Simulation summary

1. gas-phase reaction Lu(NMe2)3 → LuH(NMe2)2 + MeN=CH2: ωB97M-V//PBE0-D3(BJ) (remark: not checked against measurements) reaction enthalpy at 298 K 178.3 kJ/mol, Gibbs energy of reaction at 298 K and 1 bar 127 kJ/mol, Gibbs energy of reaction at 500 K and 1 bar 90 kJ/mol, Gibbs energy of reaction at 700 K and 1 bar 54 kJ/mol
2. wurtzite GaN co-doped with Ca (4.17% of cation sites) and Hf (4.17% of cation sites), no applied stress, one SQS realization with cell contents Ga44Ca2Hf2N48: GGA-PBEsol (remark: not checked against measurements) lattice constant a 3.223 Å, lattice constant c 5.213 Å
3. Ge (Fd-3m), Cu on Ge's site at the 30° Shockley partial, Burgers vector 1/6⟨112⟩, line along ⟨110⟩, glide plane (111), core structure: glide set, with its core atoms paired along the line, one defect per 16.1 Å of line: r²SCAN (remark: this method missed its lab check in Si) binding energy to the dislocation (positive if they attract, Fermi level at mid-gap, charge -1 at the core and -2 in the bulk) 1.07 eV, binding energy to the dislocation (positive if they attract, charge -1) 0.99 eV
4. Al2O3 on (0001) GaN, model's 3 Al atoms bonded to six O in the amorphous Al2O3 in a stack: PBEsol on HSE06 geometries (remark: atoms' shifts narrowly missed their lab check; one small model of the interface; the glass has partly ordered; the frozen core made Al's shifts 12% off in test molecules) mean initial-state Al 2p binding-energy shift (relative to the mean line inside the amorphous Al2O3) -0.09 eV, lowest initial-state Al 2p binding-energy shift (relative to the mean line inside the amorphous Al2O3) -0.38 eV, highest initial-state Al 2p binding-energy shift (relative to the mean line inside the amorphous Al2O3) 0.28 eV
5. gas-phase NH2⁺ formation via e⁻ + SnH(NH2) → SnH + NH2⁺ + 2e⁻: PBE0-D3(BJ)//ωB97X-D3(BJ) (remark: not checked against measurements) thermochemical threshold energy at 0 K 14.20 eV
6. gas-phase electron-impact dissociative ionization Ca(O2CH) + e⁻ → O2CH⁺ (rearranged) + Ca + 2e⁻: B2GP-PLYP-D3(BJ)//ωB97X-D3(BJ) (remark: not checked against measurements) thermochemical threshold energy at 0 K 12.15 eV
7. MgCp2 adsorbed on bare α-quartz SiO2(0001), closed by siloxane bridges, non-dissociative adsorption, θ = 0.70 nm⁻²: ωB97M-V//r2SCAN+rVV10 (remark: not checked against measurements) adsorption energy (negative if bound) -0.51 eV
8. gaseous SnH3(SMe)⁺, doublet, cation of: trihydrido(methanethiolato)tin: ωB97X-D3(BJ) zero-point energy 1.602 eV
9. the asymmetric 78° grain boundary (1 -3 -1)/(-4 2 -1) in MnP-type RhSi: LAK + Landauer transport (remark: the same calculation in r2SCAN missed its lab check on pure metals' clean boundaries; a lower structure may exist) specific resistance 5.43 fΩ m², mean electron reflection probability (incident from the (1 -3 -1) grain) 70.5 %, mean electron reflection probability (incident from the (-4 2 -1) grain) 56.7 %, Landauer conductance per area 0.1170 ×10¹⁵ S/m²
10. dissociation of adsorbed CNH into adsorbed CN and H on Rh(111): harmonic transition-state theory on optB88-vdW//rev-vdW-DF2 (remark: the same calculation in rev-vdW-DF2 missed its lab check on barriers) log10 of the forward rate constant in s⁻¹ (200 °C) 2.9, log10 of the forward rate constant in s⁻¹ (300 °C) 4.7, log10 of the forward rate constant in s⁻¹ (400 °C) 6.0, log10 of the backward rate constant in s⁻¹ (300 °C, per site at unit coverages) 6.5
11. baddeleyite-type HfO2, oxygen vacancy adjacent to a niobium atom occupying a hafnium lattice site (V_O–Nb_Hf), at the O site with 4 Hf neighbors (average distance 2.20 Å), spin moment 2 μB in the -1 charge state and 1 μB in the -2 charge state: r²SCAN (remark: such values missed their lab check) relaxation energy (charge -1, from the geometry of charge -2) 0.76 eV, Huang Rhys factor (charge -1, from the geometry of charge -2) 21, effective phonon energy (charge -1, along the -1/-2 configuration coordinate) 27 meV, effective phonon energy (charge -2, along the -1/-2 configuration coordinate) 26 meV
12. orthorhombic antipolar Hf0.5Zr0.5O2 (space group No. 61, Pbca) containing calcium on 3.12% of its cation sites and charge-balancing oxygen vacancies on 1.56% of its O sites, Zr16Hf15CaO63 SQS supercell, one configuration, matched to the polar phase's (001) plane at +2% biaxial strain, own lowest-energy orientation: r2SCAN+rVV10 (remark: not checked against measurements) shortest edge of the pseudocubic cell 4.947 Å, middle edge of the pseudocubic cell 5.146 Å, longest edge of the pseudocubic cell 5.358 Å
13. wurtzite Al0.67Sc0.33N with B on 8.33% of the cation sites, (0001) film at +1% biaxial strain, one quasi-random Al28Sc16B4N48 cell: r²SCAN (remark: the same calculation in r2SCAN+rVV10 missed its lab check) optical permittivity perpendicular to c 5.11, optical permittivity along c 5.36
14. one Zn atom on free-standing monolayer 1H-MoSe2 with a vacancy of one Mo and all its six Se neighbours, where it lands, in a periodic sheet of 74 atoms: HSE06+rVV10 on r2SCAN+rVV10 geometries highest filled level relative to the vacuum (on the atom's side) -5.68 eV, lowest empty level relative to the vacuum (on the atom's side) -5.28 eV
15. splitting of chemisorbed TaF4 into adsorbed TaF3 and a fluorine adatom on Si-terminated TaSi2(10-12): rev-vdW-DF2 (remark: this method missed its lab check; the barrier may be far too high, as the path may not begin at the reactant's lowest pose) activation barrier from the adsorbed reactant 0.71 eV
16. InGaZnO4 (P2/m, monoclinic), oxygen vacancy adjacent to an aluminum atom occupying a zinc lattice site (V_O–Al_Zn), cations ordered, O site, first shell of 3 In + 1 Zn with mean distance 2.12 Å, m_tot = 1 μB at q = +2 and 0 μB at q = +1, metastable (not lowest-energy) state at q = +1: DD-r2SCAN (remark: one charge is never the lowest (negative U); the pair isn't bound at some charges; such barriers missed their lab check, and real ones can be far lower) Marcus capture barrier (electron capture at charge +2) 0.00 eV, classical capture barrier from the configuration-coordinate curves (hole capture at charge +1) 1.15 eV, Marcus capture barrier (hole capture at charge +1) 1.37 eV
17. Cu2O(100) with a bridging OH density of 5.6 nm⁻², as a model of the native oxide on Cu, reaction C3H9Si* + H2O → C3H10OSi + H* at a full inhibitor layer of (dimethylamino)trimethylsilane (bound by SiMe3(NMe2) + H* → SiC3H9* + C2H7N; 2.8 per nm²), simulation cell cross-section 1.43 nm²: r2SCAN+rVV10 Bader charge of the reacting Si atom at the transition state 3.03 e, Bader charge of the reacting H atom at the transition state 0.62 e
18. stack of HfO2/SiO2 on Si(001) (model 2), interface 3, the second interface of SiO2 with HfO2: HSE06 (remark: one small model of the interface; this method missed its lab check) valence band offset (VBM of amorphous SiO2 less that of amorphous HfO2) -0.84 eV, conduction band offset (CBM of amorphous HfO2 less that of amorphous SiO2) -1.08 eV
19. AlCl3 adsorbed on bare Au(111), coverage 0.86 per nm², intact: r2SCAN+rVV10 (remark: this method missed its lab check; the real surface's reconstruction is left out; counts from the monomer, though the vapour can be largely dimers) adsorption energy (negative if bound) -1.30 eV
20. AlN(0001) with 3/4 ML NH2 and 1/4 ML NH3 on the top-layer Al atoms, tricarbonyl(trimethylenemethane)ruthenium adsorbed, 1.00 nm² supercell, gas pressure 10 Pa: transition-state theory on HSE06-D3(BJ)//r2SCAN+rVV10 (remark: not checked against measurements; the polar slab has an unscreened field) log10 of the equilibrium fractional coverage by the intact molecule, ignoring reactions (250 °C) -8.6
21. a C dangling bond (backed by three Si) with added H near the interface of SiO2 on the polar faces of 4H-SiC (model 3), 0.9 Å into the 4H-SiC from interface 2, the C face, (000-1), of 4H-SiC against SiO2: HSE06 (remark: one site in one model; a lower structure may be missing; this method missed its lab check) binding energy (positive if bound) relative to interstitial H 5.0 Å into the 4H-SiC (Fermi level at the VBM of 4H-SiC) 2.67 eV, binding energy (positive if bound) relative to interstitial H 5.0 Å into the 4H-SiC (Fermi level at mid-gap of 4H-SiC) 4.24 eV, binding energy (positive if bound) relative to interstitial H 5.0 Å into the 4H-SiC (Fermi level at the CBM of 4H-SiC) 1.95 eV
22. silicon dangling bond with back bonds to two oxygen atoms and one silicon atom near the interface of SiO2 with Si0.75Ge0.25(110) strained to match the silicon lattice, 1.4 Å into the amorphous SiO2 from interface 1, total charge 0, reaction: Si• + H2 → Si-H + H: r2SCAN + transition-state theory with a kT/h prefactor (remark: one path at one site in one model; the released atom ends up bonded, not free; the same calculation in HSE06 missed its lab check) log10 of the zero-point-corrected forward rate per second (at 125 °C) 3.7, log10 of the zero-point-corrected forward rate per second (at 400 °C) 7.7, log10 of the zero-point-corrected reverse rate per second (at 125 °C) 3.8, log10 of the zero-point-corrected reverse rate per second (at 400 °C) 7.8
23. In (I4/mmm, tetragonal), body-centred tetragonal structure, in tension along [100], other stresses relaxed: r²SCAN (remark: in r2SCAN the structure is unstable, or nearly so, even before it's strained; past the peak, where the crystal may have given way) volume change (at 2.8% tensile strain) 0.2 %
24. CH3C(O)CC(CH)O* + O* → CH2C(O)CC(CH)O* + OH* on Ir(211): rev-vdW-DF2 C-H distance in the transition state (breaking bond) 1.39 Å, H-O distance in the transition state (forming bond) 1.41 Å, magnitude of the transition state's imaginary frequency (rigid slab) 1456 cm-1, net Bader charge on the adsorbate in the transition state -1.36 e, zero-point correction to the forward barrier -0.15 eV
25. C–O bond cleavage in chemisorbed CO, leaving C and O adatoms on Ni(111): rev-vdW-DF2 (remark: this method missed its lab check) activation barrier from the adsorbed reactant 2.83 eV, energy of the transition state relative to the gas-phase reactant 0.82 eV
26. one Fe atom on free-standing monolayer 1H-WS2 with two neighbouring S vacancies in the upper face: HSE06+rVV10 on r2SCAN+rVV10 geometries (remark: the same calculation in r2SCAN+rVV10 missed its lab check) binding energy (at its deepest site, against the free atom, positive if bound) 3.07 eV, energy relative to the free atom (at the transition state for passing through) 0.95 eV, energy relative to an adatom on the pristine sheet (at its deepest site) -2.45 eV, energy relative to an adatom on the pristine sheet (at the transition state for passing through) 1.58 eV
27. amorphous indium gallium zinc oxide with an atomic ratio of In:Ga:Zn = 5:1:6, H atom (neighbours Zn at 1.75 Å (which has 3 O), Zn at 1.87 Å (4 O), In at 2.24 Å (3 O); nearest O at 2.48 and 2.60 Å) at an O vacancy holding one H (charge 0; as H on metal; the missing O was bonded to 2 In and 2 Zn; nearest metals Zn at 1.9 Å, Zn at 2.1 Å, In at 2.1 Å, In at 2.3 Å and In at 3.7 Å): HSE06 on r2SCAN geometries (remark: a learned potential made the glass; this form is never the stable one in HSE06) net s spin on the atom (in its PAW sphere) 0.084 electrons
28. a Si dangling bond (backed by three C) with added F near the interface of Al2O3 on 4H-SiC(0001), 0.9 Å into the 4H-SiC from interface 1, the Si face, (0001), of 4H-SiC against Al2O3: HSE06 (remark: one site in one model; the site was built around H, so may be tight; a lower structure may be missing; not checked against measurements) passivation reaction energy (negative if exothermic) exchanging atoms with F2 molecules (Fermi level at mid-gap of 4H-SiC) -5.28 eV, passivation reaction energy (negative if exothermic) from HF, releasing 1/2 H2 (Fermi level at mid-gap of 4H-SiC) -2.37 eV
29. Ru (P63/mmc), free-standing 1.71 nm thick (0001) film, 8 atomic layers, with 7.9 O atoms/nm² adsorbed in an ordered layer on the top face, 300 K, current along [11-20], by projection on atomic spheres: r²SCAN share of the ballistic conductance (layer 6 from the top) 11.3 %, share of the ballistic conductance (layer 7 from the top) 11.7 %, share of the ballistic conductance (layer 8 from the top) 16.3 %
30. the hcp Ru(0001) / Pd3Si-terminated Fe2P-type Pd2Si(0001) junction, listed from the bottom up, matched at 16:3 surface cells, strained by up to 1.8%, each crystal's close-packed rows turned from the last one's by 21°: r²SCAN (remark: an idealized interface) interlayer spacing (between the lower Ru and the upper Pd2Si) 2.20 Å, shortest Ru-Si distance (between the lower Ru and the upper Pd2Si) 2.33 Å, shortest Ru-Pd distance (between the lower Ru and the upper Pd2Si) 2.64 Å
31. vapor-phase ligand metathesis of RuF5 with Al(CH3)3 giving Ru(CH3)F4 and Al(CH3)2F: ωB97X-D3(BJ) Ru-C distance (new bond in the first product) 2.02 Å, Ru-C Mayer bond order (new bond in the first product) 1.04, Hirshfeld charge on the Ru in the first product 0.89 e, Al-F distance (new bond in the second product) 1.67 Å, Al-F Mayer bond order (new bond in the second product) 1.06, Hirshfeld charge on the Al in the second product 0.65 e
32. indium zinc oxide (amorphous, 1 In per 3 Zn), O atom (neighbours Zn at 1.88 Å (which has 3 O), Zn at 2.06 Å (4 O), Zn at 2.06 Å (4 O), In at 2.19 Å (6 O)), non-defective cell, melt-quench realization 4, spectrum broadened by 1 eV, photon energies calibrated using the experimental ZnO peak: LAK with a full core hole on r2SCAN geometries (remark: such values missed their lab check; a learned potential made the glass) onset of the O K-edge absorption (where the cross-section reaches 0.25 Mb) 531.89 eV, centroid of the O K-edge absorption (over 528 to 548 eV) 538.38 eV, peak energy of the O K-edge absorption (1st of 3 peaks) 533.5 eV, peak energy of the O K-edge absorption (2nd of 3 peaks) 536.4 eV, peak energy of the O K-edge absorption (3rd of 3 peaks) 546.0 eV